Formula  Space group  Case  Functional  Remark  Result
Ag₂AuVS₄  I4̄2m  -  PBEsol  -  DOS within ~0.4 eV of EF 0.274 states/eV per atom
Ta₃W₂N₅  P6̄m2  -  PBEsol  -  DOS within ~0.4 eV of EF 0.359 states/eV per atom
Ti₃CN₂  P4/nmm  -  LDA  -  DOS within ~0.4 eV of EF 0.347 states/eV per atom
Ta₂Mo₃  I4/mmm  neutral molybdenum-site vacancy (8-fold site), supercell size: 25 atoms  r²SCAN+D3(BJ)+SOC  -  DOS within ~0.4 eV of EF 0.574 states/eV per atom
HfSTe  -  Br substituting for S in a sheet, 8.33% Br  r2SCAN  -  DOS within ~0.4 eV of EF 0.247 states/eV per atom
NbMoCo4  P-6m2  Ir substituting for Co (site 2 of 3), 1 in 24  BEEF-vdW  doubtful: the cells may be in different spin or electronic states, so their differences needn't come from the stated change  DOS within ~0.4 eV of EF 1.482 states/eV per atom
Hf3Rh4Pt  P4/mmm  -  PBEsol  -  DOS within ~0.4 eV of EF 0.427 states/eV per atom
Au₁₃Cu₃  Amm2  neutral copper-on-gold antisite defect (site 1 of 7), supercell size: 32 atoms  r²SCAN+SOC  -  DOS within ~0.4 eV of EF 0.272 states/eV per atom
Ba₅LaO₆  C2/m  neutral oxygen-site vacancy (site 2 of 2), supercell size: 36 atoms  HSE06  -  DOS within ~0.4 eV of EF 0.220 states/eV per atom
CaLa2SnN  P2/m  P substituting for N, 1 in 6  r²SCAN-L  -  DOS within ~0.4 eV of EF 0.521 states/eV per atom
Ti7VCN7  R3m  -  TM  -  DOS within ~0.4 eV of EF 0.437 states/eV per atom
Sc₈PTe₃S₃  R3̄m  -  PBEsol  -  DOS within ~0.4 eV of EF 0.508 states/eV per atom
Hf₂V₂C₃N  Pmmm  neutral vanadium-site vacancy (next to 4 C and 2 N), supercell size: 32 atoms  HSE06  -  DOS within ~0.4 eV of EF 0.349 states/eV per atom
Rh₂Ni₅Al₇  P2/m  neutral aluminum-site vacancy (site 4 of 4), supercell size: 28 atoms  LDA  -  DOS within ~0.4 eV of EF 0.454 states/eV per atom
UFeC₂  P4/nmm  -  HSE06  -  DOS within ~0.4 eV of EF 0.442 states/eV per atom
TaSi₂C₃  Cm  scandium at the tantalum position (site 2 of 2), 1 out of 6  r²SCAN+SOC  -  DOS within ~0.4 eV of EF 0.196 states/eV per atom
Nb4V3MoCr16  P-43m  -  r2SCAN  -  DOS within ~0.4 eV of EF 1.133 states/eV per atom; alloy formation enthalpy from the F4̄3m parent compounds NbVCr₄ and NbMoCr₄ -0.145 meV atom⁻¹
CaIrSn  P31m  -  TM  -  DOS within ~0.4 eV of EF 0.496 states/eV per atom
Sc₂AsSe  R3̄m  -  r2SCAN  -  DOS within ~0.4 eV of EF 0.413 states/eV per atom
Sc4BiSe3  Pmmm  neutral Bi-on-Sc antisite (site 3 of 3), 32-atom cell  LDA  -  DOS within ~0.4 eV of EF 0.589 states/eV per atom
Pd₃Ag₅  Cmmm  neutral palladium-site vacancy (next to 10 Ag and 2 Pd), supercell size: 32 atoms  r2SCAN  -  DOS within ~0.4 eV of EF 0.334 states/eV per atom
Sc₅Pd₂Au  I4/mcm  -  PBEsol  -  DOS within ~0.4 eV of EF 1.160 states/eV per atom
Nb₅WC₃  P3m1  zirconium at the tungsten position, 1 out of 4  r²SCAN+SOC  -  DOS within ~0.4 eV of EF 0.401 states/eV per atom
PtNiPb₂O₆  R3  iron at the lead position (site 2 of 2), 1 out of 6  PBEsol  not the ground state  DOS within ~0.4 eV of EF 0.433 states/eV per atom; electron spin polarization in an energy window around EF -12.15 %; total spin magnetic moment of the cell 9.14 μ_B; largest on-site spin moment 3.747 μ_B